DFT results

We ran rev-vdW-DF2 on Ir(cyclo[CCHCHCHCH])(CH$_2$CHCHCH$_2$)/Ir(111) and found that its minimum Ir(ads)-Ir(surf) bond distance is 2.43 Å, its nearest surface Ir distance from adsorbate C is 2.13 Å, its longest iridium-carbon bond length in the adsorbate is 2.04 Å and its largest C-C bond length inside the adsorbate is 1.52 Å.

We ran optB88-vdW//rev-vdW-DF2 on CN_ad on N-term. ε-TaN(10-11) (remark: the same calculation in rev-vdW-DF2 missed its lab check) and found that its formation energy relative to CH$_4$(g), NH$_3$(g) and H$_2$(g) is 0.74 eV.

When an interstitial H atom close to the interface between SiO$_2$ and Si(001) (model no. 2) (0.4 Å into Si from interface 2, 2 Si bonds at q = +1, 1 Si bonds at q = -1) is calculated with HSE (remark: one site in one model; shallow levels aren't counted; its depth differs with its charge), the equilibrium charge state at E$_F$ = E$_{VBM}$ of Si is 1 e and the most stable charge state for a Fermi level at the Si conduction-band edge is -1 e.

We ran r²SCAN+rVV10 with HSE06 band edges on Si on Te's site in ZnTe [F-43m] (remark: spin-orbit coupling matters here, and is left out) and found that its ε(-/2-) − E$_v$ is 1.14 eV and its E$_c$ − ε(-/2-) is 1.18 eV.

When Re at the Ga position in wurtzite GaN (spin state with total moment 0 μB for defect charge +4 and 1 μB for defect charge +3) is calculated with HISS (remark: an unsure charge correction; this method missed its lab check), the ε(4+/3+) − E$_v$ is 0.38 eV and the E$_c$ − ε(4+/3+) is 3.68 eV.

We ran RPBE//rev-vdW-DF2 on an adlayer of WCp on Si-terminated tetragonal WSi2(112) (periodic surface cell of 1.66 square nanometres) (remark: not checked against measurements; a forced packing, past saturation) and found that its average formation energy per adsorbate at a coverage of 4.8 nm⁻², relative to bulk W and gas-phase CH$_4$ and H$_2$ is 6.83 eV.

We ran ωB97M-V/SMD//B3LYP-D4 with no outer waters on the aqueous conversion of [Ag(C2H7NO)(H2O)]⁺ (distorted T-shaped, singlet, ligand bound by 1 alcohol OH and 1 amine N, protonated at coordinated alcohol O) to [Ag(C2H7NO)(H2O)2]⁺ (T-shaped, singlet, ligand bound by 1 amine N, protonated at alcohol O) (balanced by liquid water; ligand, in any protonation state: ethanolamine) (remark: not checked against measurements) and found that its ΔG⦵ at 25 °C is 9.5 kJ/mol.

We ran r²SCAN+rVV10 on a metal-ferroelectric-metal stack of (111)-oriented Pca2_1 Hf$_{0.5}$Zr$_{0.5}$O$_2$ and Pt(111) electrodes at zero bias (6 cation planes thick, ordered alloy, fcc Pt strained to fit the film, abrupt single-domain model, polarization counted from cubic fluorite, polarized from bottom to top, with one O vacancy in the outermost layer at the top interface, one per 45 Å², neutral cell) (remark: not checked against measurements; an electrode reconstructed) and found that its distance from the vacancy to the nearest Zr atom after relaxation is 1.99 Å, its distance from the vacancy to the nearest Pt atom after relaxation is 1.62 Å, its distance from the vacancy to the nearest O atom after relaxation is 2.20 Å and its distance from the vacancy to the nearest Hf atom after relaxation is 2.18 Å.

We ran HSE06 on r²SCAN+rVV10 geometries on the non-polar Pbcn phase of HfO$_2$ with 3.12% of the cations replaced by Sc and 3.12% by Nb (fully relaxed, single Hf$_{30}$ScNbO$_{64}$ SQS) (remark: not checked against measurements) and found that its HOMO offset relative to the polar orthorhombic Pca2_1 phase, with levels aligned at the anions is -0.37 eV and its ΔE$_{CBM}$ vs polar Pca21 phase (anion alignment) is 0.20 eV.

We ran r²SCAN on Ga on Zn's site next to a vacancy of O in InGaZnO4 [P2/m] (with its cations ordered, on the O site with 2 Ga + 2 Zn neighbours at a mean 1.99 Å, net spin 1 μB at charge +2 and 0 μB at charge +1, in a metastable form at charge +2) (remark: one charge is never the lowest (negative U); the pair isn't bound at some charges; from an extrapolated curve; such barriers missed their lab check, and real ones can be far lower) and found that its electron capture barrier E$_b$ (classical, CCD, initial charge state q = +2) is 0.00 eV.

When Nb at the Si position in 4H-CSi (quasi-cubic Si site, spin moment 0 μB in charge state +1 and 1 μB in charge state 0) is calculated with DD-r²SCAN + one-dimensional multiphonon theory with HSE06 coupling (remark: from an extrapolated curve; other routes probably dominate; depends on where the coupling is taken; such values missed their lab check badly, and real capture can be far faster), the direct multiphonon electron capture cross-section at 300 K, charge state +1 is 3.9e-19 cm².

We ran harmonic transition-state theory on rev-vdW-DF2 on the decomposition of surface-bound CH$_3$CHCH to surface-bound CH$_3$CCH and hydrogen adatom on Ni(111) (remark: this method missed its lab check on barriers) and found that its log10(k$_f$/s⁻¹) at 200 °C is 10.5, its log10(k$_f$/s⁻¹) at 300 °C is 10.9, its log10(k$_f$/s⁻¹) at 400 °C is 11.2 and its log10(k$_{rev}$/s⁻¹) at 300 °C, per site at unit coverages is 4.4.

We ran r²SCAN + Landauer transport on W in fcc Cu (at the Σ3 (111)[1-10] coherent twin STGB) (substitutional (Cu replaced), solute loading 3.01 atoms per nm²) (remark: this method missed its lab check on pure metals' clean boundaries; the solute hardly binds there; the solute's site lies off the boundary plane; may not be converged) and found that its RA_doped − RA_clean is 0.951 fΩ m², its resistance–area product (RA) is 0.976 fΩ m², its mean electron reflection probability is 52.1 % and its Landauer conductance per unit area is 0.5341 ×10¹⁵ S/m².

We ran transition-state theory on RPBE//r²SCAN+rVV10 on the etch step (*CH2)(*O)2SiF + H(g) → (*O)2SiHF + *CH2• (H• breaking the Si-C back bond, from the Si side; CH2 in place of one of the site's O neighbours) on silanol-terminated alpha-cristobalite SiO$_2$ (101) surface, 4.9 OH nm⁻², all single silanols (in-plane supercell area: 1.63 nm2) (remark: r2SCAN+rVV10 missed its lab check on barriers; semilocal DFT tends to lower or remove radicals' barriers) and found that its log10(rate/s⁻¹) per free site, from the gas at 1 Torr and 25 °C is -12.5, its log10(rate/s⁻¹) per free site, from the gas at 1 Torr and 250 °C is -5.2 and its log10(rate/s⁻¹) per free site, from the gas at 1 Torr and 600 °C is -1.3.

We ran RPBE//rev-vdW-DF2 on CH$_3$C(CH)CH$_3$* on Ru(10-15) (remark: the same calculation in rev-vdW-DF2 missed its lab check) and found that its E$_f$ (vs. CH$_4$(g), H$_2$(g)) is 3.45 eV.

We ran ωB97X-D3(BJ) on gaseous AlMeBr⁺ (singlet, cation of: bromo(methyl)aluminium) and found that its d(Al–C) is 1.902 Å, its d(Al–Br) is 2.149 Å and its bond angle ∠(Br–Al–C) is 180 degrees.

We ran binary-encounter-Bethe (BEB) theory on Hartree-Fock orbitals with an ωB97M-V threshold on gaseous RuHCl2 (name: dichlorohydridoruthenium) (remark: not checked against measurements; Hartree-Fock's electronic state may differ from DFT's) and found that its total ionization cross section at an incident electron energy of 100 eV is 10.8 Å², its total ionization cross section at an incident electron energy of 200 eV is 8.58 Å², its total ionization cross section at an incident electron energy of 500 eV is 5.06 Å² and its total ionization cross section at an incident electron energy of 1000 eV is 3.07 Å².

When the gas-phase reaction CuCp2 + H2O → CuCp(OH) + CpH is calculated with PBE0-D3(BJ), the magnitude of the imaginary vibrational frequency at the first-order saddle point is 783 cm-1, the TS O-H bond distance (cleaving bond) is 1.406 Å, the TS Cu-C bond distance (cleaving bond) is 3.030 Å, the r‡(C···H), forming is 1.263 Å and the r‡(Cu···O), forming is 1.890 Å.

When the reaction N-H* + MoO2Cl2 → N-MoO2Cl* + HCl at a full inhibitor layer of pivalic acid (bound by tBuCOOH + NH2* → C5H9O2* + NH3; 3.4 per nm²), less one molecule per cell, on a-Si$_3$N$_4$ slab terminated by NH$_2$ (4.3 nm⁻²) and NH (4.3 nm⁻²) (1.16 nm² supercell, gas pressure 10 Pa) is calculated with transition-state theory on optB88-vdW//r²SCAN+rVV10 (remark: not checked against measurements; its edge-sharing tetrahedra may be unusually reactive; one patch of a glass that a learned potential made; the slab has a lower form; with estimated vibrations), the lg(r$_{net}$ / s⁻¹) per site, competing pathways excluded, T = 250 °C is -4.8, the lg(r$_{net}$ / s⁻¹) per site, competing pathways excluded, T = 400 °C is -4.2 and the lg(r$_{net}$ / s⁻¹) per site, competing pathways excluded, T = 550 °C is -3.7.

We ran PBE0-D3(BJ)//ωB97X-D3(BJ) on gaseous VI2⁺ (triplet, cation of: vanadium diiodide) (remark: the singlet is spin-contaminated, so the true gap is probably about twice this) and found that its ΔE$_{elec}$(singlet − triplet) is 0.52 eV.

We ran r²SCAN+rVV10 on an unsaturated bond on a Si atom bonded to three O atoms, close to the interface of SiO$_2$ on Si$_{0.75}$Ge$_{0.25}$(001) strained to match Si (3.6 Å into the amorphous SiO2 from interface 2, total charge 0, reaction: Si• + HCl → Si-Cl + H) (remark: one path at one site in one model; the released atom ends up bonded, not free; an end point may not be fully relaxed; the path dips below its start; not checked against measurements) and found that its E$_{IS}$ relative to neutral DB + HCl(g) is -0.50 eV.

We ran r²SCAN with a full core hole on an O atom (of a hydroxyl; neighbours In at 2.18 Å (which has 5 O), In at 2.19 Å (5 O), In at 2.29 Å (7 O); H at 1.001 Å; 1.0 Å from the defect) at interstitial H (charge +1; as a hydroxyl; nearest metals In at 2.5 Å, In at 2.5 Å, In at 2.7 Å, In at 2.8 Å and In at 2.9 Å) in In$_2$O$_3$ in the amorphous phase (convolved with a 1 eV broadening function, energies calibrated on the observed peak of ZnO) (remark: such values missed their lab check; a learned potential made the glass) and found that its rising-edge energy at 0.25 Mb in the O K-edge absorption spectrum is 533.17 eV, its centre of gravity of the oxygen K-edge X-ray absorption spectrum over 528–548 eV is 539.71 eV, its photon energy of the 1st of 2 absorption maxima at the oxygen K edge is 534.7 eV and its position of the 2nd of 2 oxygen K-edge absorption peaks is 538.9 eV.

We ran transition-state theory on rev-vdW-DF2//r²SCAN+rVV10 (no better than guessing on published processes) on the initial uptake of bis(tert-butylimido)bis(dimethylamido)molybdenum with no inhibitor on pristine TiN(100) against an amorphous Al$_2$O$_3$ surface carrying 7.2 OH groups per nm² (P$_{prec}$ = 10 Pa) (remark: this method missed its lab check on sticking probabilities; first steps on ideal surfaces, not a film's selectivity; one patch of a glass that a learned potential made; the slab has a lower form; this approach missed its lab check on selectivity; uptake on TiN(100) may be too high) and found that its orders of magnitude in uptake-rate ratio, TiN(100) over Al$_2$O$_3$, at 150 °C is 0.2.

When a C atom (in CH2O2; bonded to H and 2 O, and to Si of the surface) of reacted HCOOH (inserted into a surface Si-Si bond) on Cl-terminated Si(100)-(2×1) (one Cl per dimer atom) (adsorption density 0.85 nm⁻²) is calculated with PBEsol ΔSCF on r²SCAN+rVV10 geometries (remark: other products may be lower), the BE(C 1s) relative to E$_{vac}$ of the surface prior to adsorption (single-line experimental calibration) is 292.41 eV.